DFT results

[r2SCAN-D4//PBE0-D3(BJ)] gas-phase reaction RuCl3 → RuCl2 + Cl (remark: not checked against measurements; spin-orbit coupling is treated only roughly): bond dissociation enthalpy, ΔH_298 = 276.1 kJ mol⁻¹
[ωB97M-V//ωB97X-D3(BJ)] the gas-phase dissociation LuBr⁻ → Lu + Br⁻ (remark: not checked against measurements; includes a large, rough spin-orbit shift; an atom's spin-orbit lowering may be too small; more diffuse functions might bind the anion more): E_diss at 0 K = 1.86 eV
[detailed balance with unit sticking on RPBE//rev-vdW-DF2] Al(C2H5)2F adsorbed on Al/Ir-terminated IrAl(110) (remark: the same calculation in rev-vdW-DF2 missed its lab check on binding energies): log10 of the desorption rate constant in s⁻¹ at 200 °C = 9.9, log10 of the desorption rate constant in s⁻¹ at 300 °C = 11.6, log10 of the desorption rate constant in s⁻¹ at 400 °C = 12.7
[r2SCAN+rVV10//rev-vdW-DF2] cyclo[C(C(CH2)(CH3))CH(O)CHC(CH2)CHCH]_ad → cyclo[C(C(CH2)2)CH(O)CHC(CH2)CHCH]_ad + H_ad on the (0001) surface of Ru (remark: the same calculation in rev-vdW-DF2 missed its lab check): transition-state energy relative to the adsorbed reactant = 0.09 eV